DFT results

formula	symmetry	case	theory	strain energy [meV/atom]	average in-plane normal stress (+ tensile, − compressive) [GPa]
ordered MgSe0.5Te0.5	I-42d	-2.4% biaxial strain parallel to (001)	vdW-DF-cx	4.725	-0.998
Ge5SSeTe3	Cm	+2% biaxial strain parallel to (001)	r²SCAN	3.238	0.965